Simulation summary

Q: What does r2SCAN+rVV10 on rescaled r2SCAN geometries give for the B–vacancy complex in Mo [Im-3m] (vacancies in thermal equilibrium, B2H6 and H2 partial pressures of 1 bar each, neglecting compound formation) (remark: not checked against measurements)?
A: The log₁₀ solubility of B (B/host atomic ratio) at 100 °C is -19.3 and the log₁₀ solubility of B (B/host atomic ratio) at 400 °C is -7.5.

Q: What does RPBE on rescaled r2SCAN geometries give for the B–vacancy complex in W [Im-3m] (vacancies in thermal equilibrium, B2H6 and H2 partial pressures of 1 bar each, neglecting compound formation) (remark: not checked against measurements)?
A: The log₁₀ solubility of B (B/host atomic ratio) at 100 °C is -28.4, the log₁₀ solubility of B (B/host atomic ratio) at 400 °C is -12.8 and the log₁₀ solubility of B (B/host atomic ratio) at 800 °C is -5.5.